Calculated properties

According to r²SCAN+rVV10, orthorhombic SnBi [Imm2] has a plasma frequency of 8.62 eV, a root mean square (RMS) electron velocity on the Fermi surface of 12.9 ×10⁵ m/s, a product of resistivity and mean free path of 8.91 ×10⁻¹⁶ Ω m², a lowest plasma frequency ωp of 8.32 eV, a maximum plasma frequency of 9.10 eV and a resistivity × MFP along the best axis of 8.26 ×10⁻¹⁶ Ω m².